Computed values

| compound | symmetry | method | result |
|---|---|---|---|
| ZrTi5 | C2/c | r²SCAN | Zr 4d orbital occupancy per atom 3.5; zirconium 4d band centre (filled states only, Fermi level at zero) -1.53 eV; Ti 3d orbital occupancy per atom 2.9; titanium 3d band centre (filled states only, Fermi level at zero) -1.26 eV |
| Nb4SnB2P | P-6m2 | r²SCAN | bulk modulus 182 GPa |
| Ba2AuZn6Ga | C2/m | r²SCAN | calculated bandgap 0.00 eV |
| CaRh3ZnGa | P-6m2 | r²SCAN | reflectivity (450 nm) 56 %; reflectivity (550 nm) 64 %; reflectivity (633 nm) 69 %; reflectivity (650 nm) 69 % |
| Ba4PbO5 | I4 | r²SCAN | shortest Pb–O bond length 2.15 Å; shortest Ba–O bond length 2.70 Å |
| KNaPdCl6 | P312 | r²SCAN+rVV10 shifted to the HSE06 gap | zero-frequency electronic refractive index 1.91; optical dielectric constant 3.64; refractive index at a wavelength of 589 nm 2.04; Δn (long-wavelength limit) 0.015; birefringence value (Δn) at λ = 589 nm 0.027; Abbe value 7.2 |
| La6PdIn3 | P21/m | r²SCAN | mean La Bader volume 27.3 Å3; mean Pd Bader volume 32.1 Å3; mean In Bader volume 36.7 Å3 |
| Na3Cr4F12 | R-3 | HSE06 | calculated bandgap 2.63 eV |
| VCrMnGa | F-43m | r²SCAN | Im ε_inter at ħω = 0.5 eV 40; Im ε_inter at ħω = 0.75 eV 28; Im ε_inter at ħω = 1 eV 23; Im ε_inter at ħω = 1.25 eV 32; Im ε_inter at ħω = 1.5 eV 28; Im ε_inter at ħω = 2 eV 19 |
| BaLaMnS4 | Cmcm | r²SCAN | mean net atomic charge of Ba from Bader analysis 1.48 e; mean net atomic charge of La from Bader analysis 1.98 e; mean net atomic charge of Mn from Bader analysis 1.33 e; mean net atomic charge of S from Bader analysis -1.20 e |
| Ca3BeON2 | P4/mmm | r²SCAN | calculated bandgap 1.73 eV |
| Cr2PaIO8 | Cmmm | HSE06 | calculated bandgap 2.61 eV |
| Ni2AlP | P21/c | r²SCAN | shear modulus G 76.7 GPa; modulus of elasticity 199 GPa; ν 0.30; mass density 5.97 g/cm³; incompressibility K 162 GPa; A^U 1.2 |
| Sc4RuZn3 | P4/mmm | r²SCAN | Sc 3d orbital occupancy per atom 2.0; scandium 3d band centre (filled states only, Fermi level at zero) -1.67 eV; Ru 4d orbital occupancy per atom 7.6; ruthenium 4d band centre (filled states only, Fermi level at zero) -2.02 eV; Zn 3d orbital occupancy per atom 9.9; zinc 3d band centre (filled states only, Fermi level at zero) -7.22 eV |
| Ba3Au4Zn7 | C2/m | r²SCAN | stiffness coefficient c44 27.4 GPa; stiffness coefficient c55 15.9 GPa; stiffness coefficient c66 20.1 GPa; stiffness coefficient c15 -16.9 GPa; stiffness coefficient c25 -4.3 GPa; stiffness coefficient c35 -1.3 GPa |
| Sn2(PO4)Cl | Ama2 | r²SCAN | m_e* (DOS) 1.1 mₑ; conduction-band effective DOS at room temperature 2.8e+19 cm^-3; energy offset of the second conduction band from the first 0.60 eV; m_h* 0.73 mₑ; effective hole mass for density of states calculations 0.78 mₑ; N_V (300 K) 1.7e+19 cm^-3 |